Calculated properties

Formula & Case & Method & Remark & Result \\
\hline
clean (110) surface of tungsten & reaction C3H4F3S* → C3H4F3* + S* at a full inhibitor layer of CF3C2H4SH (bound by CF3C2H4SH → C3H4SF3* + ½ H2; 6.1 per nm²), cell footprint 1.48 nm² & transition-state theory on rev-vdW-DF2//r²SCAN+rVV10 & r2SCAN+rVV10 missed its lab check on layers' densities and losses; the top and products are at different molecules of the layer; with estimated vibrations & forward Arrhenius activation energy at 250 °C 0.48 eV; decadic logarithm of the rate constant for the forward step in s⁻¹ at 250 °C 8.4; log10 of the gross forward rate per site in s⁻¹ at 250 °C, not corrected for the reverse reaction 8.4 \\
aminated monoclinic HfO2(001), with 3.8 bridging NH2 and 3.8 bridging OH per nm² & reaction N-H* + RuO4 → N-RuO3(OH)* (with one of the surface's N pulled off it and onto the Ru in the product's settled form), 1.06 nm² cell, gas at 10 Pa & transition-state theory on HSE06-D3(BJ)//r²SCAN+rVV10 & r2SCAN+rVV10 missed its lab check on sticking probabilities; includes a rearrangement of the surface; the slab has a lower form & Arrhenius activation energy of the surface reaction starting from the adsorbed state at 250 °C 1.17 eV; lg(k/s⁻¹) for the reaction starting from the adsorbed state, 250 °C 2.8; log10 of the gross forward rate per site in s⁻¹ at 250 °C, not corrected for the reverse reaction -5.6 \\
clean TiN(100) & reaction [C2F3O2]* + Mo(CO)6 → [C2F3O2]Mo(CO)5* + CO at a full inhibitor layer of CF3COOH (bound by CF3COOH → C2O2F3* + ½ H2; 5.6 per nm²), cell footprint 1.78 nm² & rev-vdW-DF2//r²SCAN+rVV10 & not checked against measurements; from a constrained structure, not a true saddle & TS energy relative to separated reactants 7.01 eV; E$_a$ from the adsorbed state 7.26 eV \\
methylated amorphous SiO2 (a model of SiOCH), with 2.8 Si-CH3 and 1.4 OH per nm², carrying the product of Mo(CO)6 → Mo(CO)5* + CO & reaction Mo(CO)5* + H2 → Mo(CO)5(H2) (which leaves the surface), 1.45 nm² cell, gas at 10 Pa & transition-state theory on r²SCAN+rVV10 & not checked against measurements; one patch of a glass that a learned potential made; the slab may have a lower form & log10 of the site-normalised net rate (s⁻¹) at 150 °C, parallel reactions not considered -1.3; log10 of the site-normalised net rate (s⁻¹) at 250 °C, parallel reactions not considered -0.3; log10 of the site-normalised net rate (s⁻¹) at 350 °C, parallel reactions not considered 0.5; log10 of the site-normalised net rate (s⁻¹) at 450 °C, parallel reactions not considered 1.0 \\
clean (0001) surface of ruthenium & HfCl4 adsorbed on a full inhibitor layer of octylphosphonic acid (bound by OctPO3H2 → PC8H18O3* + ½ H2; 5.7 per nm²), at a gas pressure of 10 Pa, in a 1.57 nm² simulation cell & transition-state theory on r²SCAN+rVV10 & not checked against measurements; with estimated vibrations & log10 of the equilibrium fractional coverage by the intact molecule at 250 °C, ignoring reactions -9.4 \\
clean (111) surface of copper & reaction Ru(tmm)(CO)3 → Ru(tmm)(CO)2* + CO* (Ru(tmm)(CO)3 = tricarbonyl(trimethylenemethane)ruthenium) at a full inhibitor layer of HCOOH (bound by HCOOH → CHO2* + ½ H2; 6.7 per nm²), at a gas pressure of 10 Pa, in a 1.48 nm² simulation cell & transition-state theory on rev-vdW-DF2//r²SCAN+rVV10 & not checked against measurements; a lower path may exist; from a constrained structure, not a true saddle; the inhibitors move aside, over an unknown barrier; with estimated vibrations & lg(k/s⁻¹) for the reaction starting from the adsorbed state, 250 °C -5.4 \\